Computed values

- SnSi₅C₆ (space group C2, no. 5), at p = 15 GPa: r2SCAN longest distance from Sn to its first shell of neighbours 2.089 Å, change in volume -6.137 %
- Ba2TiSnO6 (space group Pmm2), at 6 GPa: PBE longest distance from Sn to its first shell of neighbours 2.093 Å, change in volume -4.220 %
- Cu₆AlSn (space group Pmm2, no. 25), +1.5% strain applied along the [001] axis: PBEsol longest distance from Sn to its first shell of neighbours 2.715 Å, mean transverse strain -0.471 %
- SnGeGaSb₃Te₈ (space group Pm, no. 6), -1.2% strain applied along the [010] axis: PBE+D3(BJ) longest distance from Sn to its first shell of neighbours 3.046 Å, mean transverse strain 0.393 %
- SnGeSeTe (space group Pmn2₁, no. 31), +1% strain applied along the [001] axis: rev-vdW-DF2 longest distance from Sn to its first shell of neighbours 2.847 Å, mean transverse strain -0.327 %
- Sn₂Ge₂SSe₇ (space group Cm, no. 8), +1% strain applied along the [001] axis: PBE+D3(BJ) longest distance from Sn to its first shell of neighbours 2.713 Å, mean transverse strain -0.329 %
- Sn₅Ge₃ (space group Cm, no. 8), +2% strain applied along the [010] axis: r2SCAN longest distance from Sn to its first shell of neighbours 2.841 Å, mean transverse strain -0.450 %
- Sn₄Ge₃ (space group C2/m, no. 12), (010) biaxial strain, ε = -2.4%: PBE longest distance from Sn to its first shell of neighbours 3.748 Å, strain normal to the (010) plane 3.790 %
- SnSi₃CGe₃ (space group Cm, no. 8), -1.5% strain applied along the [010] axis: PBE longest distance from Sn to its first shell of neighbours 2.265 Å, mean transverse strain 0.411 %
- Ag₆GaSn (space group Pmm2, no. 25), (001) biaxial strain, ε = +1.5%: PBEsol longest distance from Sn to its first shell of neighbours 2.969 Å, strain normal to the (001) plane -1.625 %
- Sr₂RuSnO₆ (space group C2/m, no. 12), -1% strain applied along the [100] axis: PBEsol longest distance from Sn to its first shell of neighbours 2.067 Å, mean transverse strain 0.328 %
- Si₃GeSn₂ (space group Imm2, no. 44), (001) biaxial strain, ε = -2%: r2SCAN longest distance from Sn to its first shell of neighbours 2.736 Å, strain normal to the (001) plane 1.596 %